δ′-NbN [P6_3/mmc] by PBEsol → DOS within ~0.2 eV of EF 0.310 states/eV per atom, Fermi-surface average of vF 4.187 10⁵ m/s, polycrystalline shear modulus in the Voigt-Reuss-Hill approximation 190.7 GPa, Young's modulus (Voigt–Reuss–Hill average) 480.0 GPa, stiffness matrix element C11 491.0 GPa, stiffness matrix element C12 274.4 GPa; vs lab value: NbN (phase not stated): shear modulus = 156 GPa (isotropic average); NbN (ε, hexagonal, P63/mmc): Young's modulus = 480 GPa
scandium aluminum nitride ScAlN2 [P3m1], -1.5% biaxial strain in the (0001) plane by PBEsol → orientationally averaged electronic relative permittivity εr,∞ 5.928
praseodymium oxide Pr2O3 [P-3m1], +0.5% uniaxial strain along [0001] by WC → net magnetization 0.80 μB per atom
CdZnO2 [P-4m2], +1.5% shear strain between [110] and [001] by WC → lowest zone-center optical phonon frequency (negative if imaginary) 95.75 1/cm